First-principles data

a free-standing (001) film of 6 cation layers cut from monoclinic (P21/c) Hf0.5Zr0.5O2 (Hf and Zr in alternate planes, with 2 H2O taken up on each face per 27 Å² cell) was studied in r²SCAN on r²SCAN+rVV10 geometries (remark: not checked against measurements), where its relative energy (references: bulk monoclinic P21/c and free H2O, 0 K) equals -24.7 meV per cation and its parent-crystal ΔE vs. bulk monoclinic (P21/c) equals 0.3 meV per cation.
an m-ZrO2 (001) slab in vacuum (P21/c, 6 cation layers) (H2O coverage of 1 per 27 Å² on each side) was studied in r²SCAN+rVV10 (remark: not checked against measurements), where its relative energy (references: bulk monoclinic P21/c and free H2O, 0 K) equals 153.0 meV per cation.
Within one-shot HSE06 on r²SCAN+rVV10 orbitals and geometries, an m-HfO2 (111) slab in vacuum (P21/c, 5 cation layers) (H2O coverage of 3 per 49 Å² on each side) (remark: not checked against measurements) is found to have a relative energy (references: bulk monoclinic P21/c and free H2O, 0 K) of 28.8 meV per cation.